Computed values

Cs<sub>3</sub>SbAsBr<sub>9</sub> in P3m1, #156
functional: HSE06@PBE
computed E<sub>g</sub> (direct): 2.668 eV